DFT results

Q: What does DFT-HSE06 give for Al₄GaAs₂N₃ (C2)?
A: The calculated min. direct gap is 2.209 eV.

Task: estimate the SevenNet-l3i5 (machine-learned potential) result for potassium copper fluoride (KCuF₂) (R3̄m).
Answer: volume 21.3 Å³ per atom